Calculated properties

In-Ga-O in the amorphous phase (In:Ga at. ratio 1:1), In atom (bonded to 5 O; to 6 O without the defect; 3.40 Å from the defect) at interstitial H (charge -1; as H on metal; nearest metals Ga at 1.8 Å, In at 2.0 Å, In at 2.7 Å, In at 3.1 Å and In at 3.4 Å)
functional: r2SCAN
remark: such values missed their lab check, which had only other elements; a learned potential made the glass; usually not the lowest form at this charge; includes a lasting rearrangement of the glass
quadrupole coupling C_Q of ¹¹⁵In: 202 MHz
field-gradient asymmetry η: 0.21

amorphous phase of InGaZnO4 (3 K/ps quench), Ga atom (bonded to 5 O; 3.98 Å from the defect) at interstitial H (charge -1; as H on metal; nearest metals Zn at 1.8 Å, In at 1.9 Å, Zn at 2.5 Å, In at 3.4 Å and Zn at 3.5 Å)
functional: HSE06 on r²SCAN geometries
remark: such values missed their lab check; a learned potential made the glass; usually not the lowest form at this charge; includes a lasting rearrangement of the glass
quadrupole coupling C_Q of ⁷¹Ga: 13.3 MHz

an O vacancy holding one H in amorphous In-Ga oxide (In:Ga = 1:5), charge -1, with H bonded to Ga at 1.58 Å, Ga at 2.19 Å, and 2.62 Å from the nearest O
functional: r2SCAN
remark: a learned potential made the glass; this method's wavenumbers just missed their lab check
highest harmonic wavenumber of H: 1771 cm-1
Bader charge of H: -0.45 e

perovskite CaZrO3, (001) film at -2% biaxial strain, space group P21/m, pseudocubic axes a ≤ b, single domain at 0 K and fixed strain
functional: PBEsol
remark: not checked against measurements
mean static permittivity: 36.9
static permittivity normal to the film: 39.8
static permittivity along a: 24.3
static permittivity along b: 46.6
static permittivity along c: 39.8

aqueous [Si(C2O4)(OH)3]⁻, trigonal bipyramidal, singlet, ligand bound by 2 carboxyl O; ligand, in any protonation state: oxalate
functional: B3LYP-D4/C-PCM with no outer waters
O-H bond length of the most positive H: 0.969 Å
zero-point energy: 187.5 kJ/mol
coordination number of Si: 5

La2Si2O7 (amorphous), reaction Si-O + H2O → Si-OH + H-O of one molecule with one Si-O bond, at one 1.59 Å bond picked for a low transition state, with the attacked Si bonded to 4 O, and the leaving O to 1 Si and 2 La at angles of 105° and 141° to the bond
functional: r²SCAN on r²SCAN+rVV10 geometries
remark: the same calculation in r2SCAN+rVV10 missed its lab check on reaction energies; a learned potential made the glass; other bonds change too; the search is unsure in glasses with a metal; the attacked bond doesn't fully break
reaction energy (from the free gas and the empty glass, negative if favourable): -0.16 eV

bare W(110) versus β-Si3N4(0001) with 6.0 OH and 6.0 NH per nm², initial uptake of tetrakis(dimethylamido)hafnium after the inhibitor aniline (100 Pa; a layer with a one-molecule gap in each cell wherever it stays), precursor at 10 Pa
functional: transition-state theory on rev-vdW-DF2//r²SCAN+rVV10 (no better than guessing on published processes)
remark: this method missed its lab check on sticking probabilities; first steps on ideal surfaces, not a film's selectivity; the slab has a lower form; this approach missed its lab check on selectivity; uptake on W(110) may be too high
log10 of the uptake rate on W(110) over that on hydroxylated Si3N4 (150 °C): 0.0
log10 of the uptake rate on W(110) over that on hydroxylated Si3N4 (250 °C): 0.0
log10 of the uptake rate on W(110) over that on hydroxylated Si3N4 (350 °C): 0.3

wurtzite AlN [P63mc], interstitial Ar
functional: r2SCAN
Bader charge of the Ar atom (defect charge +2): -0.19 e
Bader charge of the Ar atom (defect charge +1): -0.13 e
Bader charge of the Ar atom (defect charge 0): -0.20 e

NO* on Al/Rh-terminated RhAl(110), 1.01 nm² cell
functional: r²SCAN+rVV10//rev-vdW-DF2
remark: not checked against measurements; at best metastable in rev-vdW-DF2; lies above a mixture of thinner and denser layers in rev-vdW-DF2
mean adsorption energy per adsorbate (negative if bound) (12.9 per nm²): -1.27 eV

the gas-phase silylation SiH3N(CH3)2 + SiH2Cl2 → CH3N(CH3)SiH2SiHCl2 + H2
functional: transition-state theory with Eckart tunneling on ωB97M-V//ωB97X-D3(BJ)
remark: not checked against measurements
log10 of the reaction probability per collision (100 °C, high-pressure limit): -36.9
log10 of the reaction probability per collision (200 °C, high-pressure limit): -30.5
log10 of the reaction probability per collision (300 °C, high-pressure limit): -26.2
log10 of the reaction probability per collision (400 °C, high-pressure limit): -23.2

α-cristobalite SiO2(101) with 4.9 single silanols per nm², band of the O-H stretch of weakly hydrogen-bonded OH bonded to Si (the lower in wavenumber of 2 such; one mode per cell) at the reacting site before the step O-HfCl3* + N2H4 → O-HfCl2(NHNH2)* + HCl (earlier: HfCl4 binds at O-H and loses Cl as HCl), 1.6 nm² cell
functional: PBEsol
mean length of the stretching bonds: 0.985 Å

asymmetric 72° intergranular boundary (13 -9 -4 1)/(-12 5 7 9) in Ru (hcp)
functional: r2SCAN
remark: not checked against measurements
grain boundary energy: 2.11 J/m²

OH⁻-mediated Si–O bond scission in the SiO2 model cluster SiF3-OSi(OH)3 in water, 3 further explicit waters, etchant at 1 mol/L, associative path
functional: ωB97M-V/C-PCM//B3LYP-D4
remark: this method missed its lab check
Gibbs energy barrier at 25 °C (largest rise from the reactants or any minimum reached first): 77.0 kJ/mol
log10 of the Eyring rate per bond in s⁻¹ (25 °C, 1 mol/L of etchant): -0.7

MoO(OH)Cl2* → MoO2Cl2* + H* on the Si-terminated tetragonal MoSi2(112) surface
functional: rev-vdW-DF2
remark: this method missed its lab check
activation barrier from the adsorbed reactant: 1.30 eV

otherwise H-covered Si(110), reaction Si2H6(g) → SiH3* + SiH3* (dissociative adsorption) at two bonded surface atoms (bare Ge and bare Ge), 1.25 nm² cell
functional: RPBE//r²SCAN+rVV10
remark: not checked against measurements
adsorption energy before reaction (negative if bound): 0.24 eV
reaction energy (from the separated reactants to the product): -0.91 eV

gas-phase reaction AlBr2I → AlBr2 + I
functional: a collision-limit estimate on ωB97M-V//PBE0-D3(BJ) with Lindemann falloff
remark: not checked against measurements
log10 of an upper bound on the rate constant in s⁻¹ (300 °C, in 100 Pa of N2): -15.9

W native oxide, modeled as a-WO3 with 4.1 OH/nm², (1-ethyl-1,4-cyclohexadiene)(ethylbenzene)ruthenium adsorbed, 1.46 nm² cell
functional: HSE06-D3(BJ)//r²SCAN+rVV10
remark: not checked against measurements; an electron probably moves on adsorption; crowded by its periodic images; its electronic state is in doubt; may be too low, as electrons probably enter the slab's coarsely sampled conduction band; one patch of a glass that a learned potential made; the adsorbed molecule is an ion
molecular adsorption energy (negative if bound): -1.17 eV

gas-phase dissociative electron attachment e⁻ + CH2SiMe3 → SiMe3 + CH2⁻, parent molecule: trimethylsilylmethyl radical
functional: r²SCAN-D4//ωB97X-D3(BJ)
remark: not checked against measurements
thermochemical threshold energy at 0 K: 3.61 eV

wurtzite AlN doped with 83.3% Ga on the cation sites, stress-free, one quasi-random Ga40Al8N48 cell
functional: HSE06 on r²SCAN+rVV10 geometries
remark: this method missed its lab check
computed band gap (counting any defect levels): 3.63 eV

gas-phase dissociative electron attachment e⁻ + MeSO3H → CH3SO3⁻ + H, parent molecule: methanesulfonic acid
functional: ωB97M-V//ωB97X-D3(BJ)
remark: not checked against measurements
thermochemical threshold energy at 0 K: 0.22 eV

bare Cu(111) slab, surface Cu atom (bonded to 9 Cu, and to O of the adsorbate; level with the adsorbate-free surface's top heavy atom; one of 6 alike) beside reacted HO2 (split into OH (on Cu) and O (on Cu)), coverage 1.14 per nm²
functional: PBEsol ΔSCF on r²SCAN+rVV10 geometries
remark: other products may be lower
core-level Cu 2p3/2 binding energy (from the Fermi level, calibrated to one measured line): 932.43 eV
core-level Cu 2p3/2 binding-energy shift (relative to the substrate's own line): -0.38 eV

CaCdSn [P-62m], r2SCAN structure
functional: r²SCAN + Boltzmann transport with a constant relaxation time
remark: this method missed its lab check on Hall coefficients for a constant mean free path; the mean Hall coefficient's sign depends on the scattering that is assumed
ordinary weak-field Hall coefficient at 295 K (negative if electron-like) (field along a): 63.3 ×10⁻¹⁰ m³/C
ordinary weak-field Hall coefficient at 295 K (negative if electron-like) (field along c): 17.3 ×10⁻¹⁰ m³/C
ordinary weak-field Hall coefficient at 295 K (negative if electron-like) (averaged over directions): 48.0 ×10⁻¹⁰ m³/C

bare Ta(110) slab, C atom (in C2H5S; bonded to 3 H and C) of reacted EtSH (split into C2H5S (on Ta) and H (on Ta)), coverage 0.81 per nm²
functional: r²SCAN on r²SCAN+rVV10 geometries
remark: other products may be lower
Bader charge of C (ground state): -0.02 e
Bader charge of C (with the core hole, counting its charge): -1.13 e
adsorbate's gain of Bader electrons with the core hole (which overstates the charge transfer): 0.46

reaction of Si(NH2)3(OSiF3) with H2O in water to give Si(OH)(NH2)3 and SiF3(OH), undissociated molecules at 1 mol/L in pure water, no explicit solvent
functional: ωB97M-V/SMD//B3LYP-D4
remark: checked against only a few measurements
Gibbs energy of reaction at 25 °C: 10.0 kJ/mol
electronic energy of reaction: 27.2 kJ/mol

Ga-Zn-O in the amorphous phase (Ga:Zn at. ratio 1:1), Zn atom (bonded to 4 O; 3.40 Å from the defect) at interstitial H (charge -1; as a hydroxyl; nearest metals Ga at 2.4 Å, Zn at 2.4 Å, Ga at 2.7 Å, Ga at 2.8 Å and Ga at 2.8 Å)
functional: r2SCAN
remark: not checked against measurements; a learned potential made the glass; metals trap two of the electrons, and in HSE06 such forms are almost never as stable as charge +1; includes a lasting rearrangement of the glass; without the cell's charged background, about 0.2 eV higher per unit of positive charge; with the core hole its sign may differ
initial-state Zn 1s binding-energy shift (relative to its element's mean in the defect-free film): 0.28 eV
initial-state Zn 1s binding-energy shift (relative to the same atom without the defect): 0.19 eV

a free-standing (100) film of 8 cation layers cut from tetragonal (P42/nmc) HfO2, indexed on a 3.6 × 3.6 × 5.2 Å cell, with 3 × (O replaced by NH) on each face per 37 Å² cell
functional: r²SCAN+rVV10
remark: not checked against measurements; it may have no barrier to the lower form; only metastable
change from the bulk in the spacing between cation layers 1 and 2 (counted from the surface, mean of both faces): -14.8 %
change from the bulk in the spacing between cation layers 2 and 3 (counted from the surface, mean of both faces): 5.1 %
change from the bulk in the spacing between cation layers 3 and 4 (counted from the surface, mean of both faces): 1.6 %
change from the bulk in the spacing between cation layers 4 and 5 (counted from the surface, mean of both faces): -2.0 %

scandium trialuminide [Pm-3m], L12 structure, in tension along [111], other stresses relaxed
functional: PBEsol
true tensile stress (at 1% tensile strain): 1.81 GPa
true tensile stress (at 2.5% tensile strain): 4.25 GPa
true tensile stress (at 5% tensile strain): 7.65 GPa
true tensile stress (at 7.5% tensile strain): 10.3 GPa
true tensile stress (at 10% tensile strain): 12.6 GPa
true tensile stress (at 12.5% tensile strain): 14.3 GPa

gas-phase dissociative ionization e⁻ + AlCl(NHtBu) → AlCl + NHtBu⁺ (rearranged) + 2 e⁻
functional: ωB97M-V//ωB97X-D3(BJ)
remark: not checked against measurements
thermochemical threshold energy at 0 K: 6.94 eV

pristine TiN(100), reaction PhPO3H2 → C6H6O3P* + H* (by O-H scission, with the H going to the surface's N; PhPO3H2 = phenylphosphonic acid), 1.16 nm² cell, gas at 10 Pa
functional: transition-state theory on r²SCAN+rVV10
remark: this method missed its lab check on sticking probabilities; an upper limit; no saddle was found
log10 of the net rate per site in s⁻¹, ignoring competing reactions (150 °C): 4.3
log10 of the net rate per site in s⁻¹, ignoring competing reactions (250 °C): 4.3
log10 of the net rate per site in s⁻¹, ignoring competing reactions (350 °C): 4.2
log10 of the net rate per site in s⁻¹, ignoring competing reactions (450 °C): 4.2

gas-phase dissociative electron attachment e⁻ + TaCl3(OEt) → TaCl2(OEt)⁻ + Cl
functional: ωB97M-V//ωB97X-D3(BJ)
remark: not checked against measurements
thermochemical threshold energy at 0 K: 3.50 eV

an interstitial O2 molecule in amorphous In-Zn oxide (In:Zn = 1:2), at a site beside a void where it rests at charge 0 as a triplet O2 molecule, with O bonded to In at 2.52 Å, In at 2.55 Å, and O bonded to Zn at 2.49 Å
functional: DD-PBE0
remark: a learned potential made the glass; not checked against measurements, and a related check on crystals missed; one site in one model; includes a lasting rearrangement of the glass
transition level below conduction band (0/-2): 1.05 eV
transition level below conduction band (-1/-2): 1.01 eV

Al2O3-on-GaN heterostructure with (0001) substrate orientation, model's only O atom bonded to one Al and one Ga in the amorphous Al2O3 in a stack
functional: PBEsol on HSE06 geometries
remark: atoms' shifts narrowly missed their lab check; one small model of the interface; the glass has partly ordered
initial-state O 1s binding-energy shift (relative to the mean line inside the amorphous Al2O3): -0.53 eV